First-principles data

We ran r²SCAN on Pt/AlP(110) and found that its interfacial energy is -1.46 J/m².
When HfSi₂/Si(111) is calculated with r²SCAN, the interfacial energy is 1.24 J/m².
When RuO2 on AlGaAs2(001) is calculated with r²SCAN, the interfacial energy is -4.07 J/m².
We ran r²SCAN on Pb/InGaP₂(001) and found that its interfacial energy is 0.584 J/m².
When Sc₃Si₅/AlP(110) is calculated with r²SCAN, the interfacial energy is 0.328 J/m².
We ran r²SCAN on Hf/Si(110) and found that its interfacial energy is -0.678 J/m².
We ran r²SCAN on K/AlP(001) and found that its interfacial energy is 0.328 J/m².
We ran r²SCAN on Pd₂Ge/Ge(110) and found that its interfacial energy is 0.908 J/m².
When Be/AlSb(001) is calculated with r²SCAN, the interfacial energy is 1.61 J/m².
When Yb on InAlP2(001) is calculated with r²SCAN, the interfacial energy is -2.68 J/m².
When NbSi₂/BAs(001) is calculated with r²SCAN, the interfacial energy is 1.40 J/m².
We ran r²SCAN on Y/Ga₂AsP(001) and found that its interfacial energy is -3.61 J/m².
We ran r²SCAN on AuAl₂/GaP(110) and found that its interfacial energy is 1.07 J/m².
When La/In₂AsP(110) is calculated with r²SCAN, the interfacial energy is -3.69 J/m².
When Cu/Si(111) is calculated with r²SCAN, the interfacial energy is 0.695 J/m².
We ran r²SCAN on NiAs/InGaP₂(110) and found that its interfacial energy is 0.748 J/m².
When CoAl/AlGaAs₂(110) is calculated with r²SCAN, the interfacial energy is 1.49 J/m².
We ran r²SCAN on In/GaAs(110) and found that its interfacial energy is 0.250 J/m².
We ran r²SCAN on Y/ZnS(110) and found that its interfacial energy is -4.98 J/m².
When TiSi₂/Ge(110) is calculated with r²SCAN, the interfacial energy is 1.07 J/m².
We ran r²SCAN on HfSi/ZnS(001) and found that its interfacial energy is -0.225 J/m².
When ZrSi/CdSe(0001̄) is calculated with r²SCAN, the interfacial energy is -0.139 J/m².
When Mo/ZnTe(001) is calculated with r²SCAN, the interfacial energy is 1.57 J/m².
We ran r²SCAN on Pt/AlGaSb₂(001) and found that its interfacial energy is -2.38 J/m².